the gas-phase dissociation Si(OH)(OMe)2 → Si(OMe)2 + OH | r2SCAN-D4//ωB97X-D3(BJ) (remark: not checked against measurements) | bond dissociation energy (BDE) at 0 K: 3.55 eV
Ca$_{3}$Hf$_{2}$O$_{7}$ in the Ruddlesden-Popper structure, (001) film at +2% biaxial strain, space group Cmc21, the ideal Ruddlesden-Popper cell's axes a ≤ b | PBEsol on r2SCAN+rVV10 geometries (remark: not checked against measurements) | average BEC of O along a: -2.59 e | average O Born charge Z* parallel to b: -2.59 e | ⟨Z*$_{cc}$⟩ of O: -2.52 e
amorphous Al$_{2}$O$_{3}$ with 7.2 OH/nm², reaction O-H* + MoO2Cl2 → O-MoO2Cl* + HCl at a full inhibitor layer of phenol (bound by phenol + OH* → C6H5O* + H2O; 3.6 per nm²), simulation cell cross-section 1.11 nm² | HSE06-D3(BJ)//r2SCAN+rVV10 (remark: not checked against measurements; one patch of a glass that a learned potential made; the slab has a lower form) | reaction energy to the adsorbed products, relative to the separated reactants: 0.32 eV
a 3-atom Fe cluster on monolayer MoS2, lowest flat-lying form | r2SCAN+rVV10 | minimum intra-cluster Fe-Fe bond length: 2.39 Å | closest contact with a surface S atom: 2.19 Å | Bader charge transfer from the cluster to the support (positive when the cluster loses electrons): 1.58 e | sum of the Hirshfeld spin moments of the cluster atoms: 8.7 μB | energy to detach the cluster from the support with its shape held frozen (positive if bound): 3.52 eV
Ir(100) with C at the transition state for inward diffusion, between the most stable absorbed states of C at depths ≤ 2.15 Å and 2.15–4.3 Å, at 1.7 atoms/nm² | rev-vdW-DF2 (remark: the real surface reconstructs, unlike this one) | largest shift in a host atom's position: 0.33 Å | host deformation energy: 1.73 eV
amorphous InGaZnO4, O atom (bonded to 1 In, 1 Ga and 1 Zn; 3.90 Å from the defect) at interstitial H (charge +1; as a hydroxyl; nearest metals Ga at 2.4 Å, Ga at 2.6 Å, In at 2.7 Å, In at 2.8 Å and In at 2.8 Å) | DFT-r2SCAN (remark: such values missed their lab check; a learned potential made the glass) | C_Q (e²qQ/h) of ¹⁷O: -5.55 MHz | electric-field-gradient (EFG) asymmetry η: 0.84
amorphous oxide with a metal composition of In:Ga:Zn = 1:4:1, O atom (bonded to 1 In and 2 Ga; 3.85 Å from the defect) at an O vacancy holding one H (charge -1; as H on metal; the missing O was bonded to 1 In and 2 Ga; nearest metals Ga at 1.5 Å, In at 1.6 Å, Ga at 2.3 Å, Ga at 3.3 Å and Zn at 3.6 Å) | DFT-r2SCAN (remark: such values missed their lab check; a learned potential made the glass; metals trap two of the electrons, and in HSE06 such forms are almost never as stable as charge +1) | C_Q (e²qQ/h) of ¹⁷O: 6.98 MHz | electric-field-gradient (EFG) asymmetry η: 0.14
cubic In$_{2}$O$_{3}$ (Ia-3) doped with 1.9×10²¹ cm⁻³ W (6.25% of the In sites), periodic supercell, dopant charge state q = 0, site next to 6 O, undoped r2SCAN cell parameters, site point group 2, SOC not included | DFT-r2SCAN (remark: not checked against measurements; another form is close in energy, and other methods may prefer it) | mean energy of the lowest majority-spin W d level in the conduction band (above the valence band edge): 2.86 eV | bottom of the lowest majority-spin W d level in the conduction band (above the valence band edge): 2.73 eV | top of the lowest majority-spin W d level in the conduction band (above the valence band edge): 3.10 eV | electron filling of the lowest-lying majority-spin tungsten d level within the conduction band: 100 % | share on W of the lowest majority-spin W d level in the conduction band: 66 %
Si(100)-(2×1):H with one H per dimer atom, reaction [C4H9O3P]H* + HfCl4 → [C4H9O3P]HfCl3* + HCl at a full inhibitor layer of butylphosphonic acid (bound by BuPO3H2 + H* → PC4H10O3* + H2; 5.1 per nm²), simulation cell cross-section 1.18 nm² | rev-vdW-DF2//r2SCAN+rVV10 (remark: not checked against measurements; from a constrained structure, not a true saddle; the products lie above the transition state) | ΔE‡ relative to the separated reactants: 1.63 eV
aqueous half-reaction [Sb(OH)5(H2O)] + 2 H⁺ + 2 e⁻ ⇌ [Sb(OH)3] + 3 H2O | r2SCAN-D4/SMD//B3LYP-D4 with 12 explicit outer waters (remark: the method's mean absolute error on like measurements is 0.30 V) | standard electrode potential relative to the standard hydrogen electrode (SHE): 0.47 V
NiSi2 (Fm-3m), free-standing 4.04 nm thick (111) film, 39 atomic layers, both faces Si-terminated and cut 0.78 Å above the next Ni layer, 300 K, current along [1-21] | DFT-r2SCAN (remark: not checked against measurements) | G$_{ball}$/W: 25.1 G₀/nm | area-specific ballistic conductance G$_{bal}$/A: 0.481 ×10¹⁵ S/m² | Sharvin conductance per unit area relative to the bulk value: 0.841 | conductivity relative to bulk at the same constant relaxation time: 0.710
dissociative attachment of a free electron to RuBr(CO)$_{4}$ (gas phase, products Ru(CO)$_{4}$⁻ and Br) | r2SCAN-D4//ωB97X-D3(BJ) (remark: not checked against measurements) | thermochemical threshold E$_{th}$(0 K): 0.35 eV